First-principles data

Within DFT-PBE, MnP-type IrSi in Pnma (+2.25% shear strain between [100] and [010]) is found to have a lowest ω_opt(Γ) (< 0 if imaginary) of 80.60 cm⁻¹.

Within DFT-PBE, a two-dimensional structure of ZrSnS₄ (+0.5% in-plane biaxial strain) is found to have a direction-averaged hole mass mh (harmonic mean) of 0.349 m0, an energy difference ΔE with respect to the unstrained lattice of 0.458 meV atom⁻¹ and an avg. in-plane σ2D (tension > 0) of 0.389 N/m.

Within DFT-r2SCAN, tetragonal CrCuTe₂ in P4/mmm is found to have a magnetic moment of 0.90 μ_B/atom.

Within DFT-PBEsol, orthorhombic SnHgSeTe in Pmm2 is found to have a near-Fermi-level density of states (DOS, window half-width ≈ 0.2 eV) of 0.223 states/eV per atom, a mean Fermi speed of 6.877 10⁵ m/s, a modulus of rigidity (Hill average) of 16.53 GPa, a polycrystalline Young's modulus (Hill) of 43.47 GPa, a Voigt-Reuss-Hill Poisson ratio ν_VRH of 0.314 and a polycrystalline longitudinal elastic wave velocity vl of 2.771 km s⁻¹.